Simulation summary

bare Si0.5Ge0.5(100), with buckled dimers (p(2×2)), one impact of a neutral 50 eV Ar atom, incident at 30° from the normal, on a line that passes 1.60 Å from Ge 1.5 Å below the top and 0.75 Å from Ge 2.9 Å below the top, slab at 0 K, depths below the host's highest atom, negative above it
functional: r2SCAN molecular dynamics
remark: one trajectory, not a mean
projectile depth d(t = 26.8 fs): 1.22 angstrom
projectile depth d(t = 31.3 fs): 1.59 angstrom
projectile depth d(t = 49 fs): 1.35 angstrom
projectile depth d(t = 72 fs): 0.50 angstrom
projectile depth d(t = 103.2 fs): -1.30 angstrom
projectile depth d(t = 125.8 fs): -2.76 angstrom

fluorinated m-HfO2(-111) slab with F coverage of 18.3 nm⁻², one impact of a neutral 75 eV Ar atom, incident along the normal, aimed at a point 0.1 Å from the highest Hf atom, on a line that passes 0.54 Å from F 1.8 Å above the top and 0.10 Å from Hf at the top, slab at 0 K, depths below the host's highest atom, negative above it
functional: r2SCAN molecular dynamics
remark: one trajectory, not a mean
projectile depth d(t = 20.7 fs): -1.79 angstrom
projectile depth d(t = 27.9 fs): -1.39 angstrom
projectile depth d(t = 50.5 fs): -2.04 angstrom
projectile depth d(t = 70.8 fs): -2.98 angstrom
projectile depth d(t = 92.3 fs): -4.00 angstrom
projectile depth d(t = 113.7 fs): -5.05 angstrom

reconstructed β-Si3N4(0001) without any termination, one impact of a neutral 15 eV Ar atom, incident along the normal, on a line that passes 1.78 Å from N 0.8 Å below the top and 0.46 Å from Si 1.9 Å below the top, slab at 0 K, depths below the host's highest atom, negative above it
functional: r2SCAN molecular dynamics
remark: one trajectory, not a mean
projectile depth d(t = 1.3 fs): -2.14 angstrom
projectile depth d(t = 8.9 fs): -1.49 angstrom
projectile depth d(t = 16.7 fs): -0.84 angstrom
projectile depth d(t = 24.9 fs): -0.20 angstrom
projectile depth d(t = 35.3 fs): 0.39 angstrom
projectile depth d(t = 37.8 fs): 0.46 angstrom